Simulation summary

The (001) surface of ScGa2AlO6 (C2/c) (5.2 Å film) was studied in BEEF-vdW, where its electron affinity equals 4.5 eV.
Within HSE06+D3(BJ), an atomically thin sheet of WSSe (#6) (1L) is found to have a mean electron effective mass of 0.31 m_e.
The (11-20) surface of RuNi2Cu2 (R-3m) (7.7 Å film) was studied in r2SCAN (remark: doubtful: it includes the strain energy of another functional's geometry), where its surface energy equals 2.3 J/m2.
A neutral zirconium monovacancy (next to 3 C and 2 O) in Zr₈C₄O₃ (#12) (30 atoms per supercell) was studied in r2SCAN+SOC, where its density of states within about 0.4 eV of the Fermi level equals 0.291 states/eV per atom.
A neutral strontium monovacancy in Sr₂UCu₂S₅ (#12) (30 atoms per supercell) was studied in PBEsol, where its mean outward shift of the defect site's first shell of neighbours equals 0.042 Å and its largest shift of a host atom equals 0.151 Å.
When PbI2 (P-3m1) is measured, the band gap is 2.3 eV. PbI2 (Cmc21) was studied in r2SCAN, where its calculated band gap equals 2.6 eV.
Within HSE06, a neutral O interstitial in Fr2NaFeCl6 (Fm-3m) (30-atom cell) is found to have a calculated widest gap near the Fermi level of 2.877 eV, a calculated gap between filled and empty levels of 2.877 eV, a net spin moment of the cell of 17 μB and a largest spin moment on one atom of 4.199 μB.
In₂Ga₂Al₂P₃Sb₂As (#1) was studied in PBE0, where its calculated band gap equals 1.1 eV.